crystal & space group & method & surface energy [J/m²] \\
\hline
orthorhombic LaSc$_{2}$Si$_{4}$(001) slab & Immm, orthorhombic & DFT-r2SCAN & 1.12 \\
chalcopyrite silver aluminum telluride(211) slab & - & DFT-r2SCAN & 0.41 \\